Computed values

According to PBEsol+DMFT at 600 K with a fixed double counting, NbMn2NiAs2 (#26) has a proportion of states on the magnetic ions at the poorer edge of the DMFT band gap, defined as 0 if the gap is absent or set by a broad band of 0.00 %.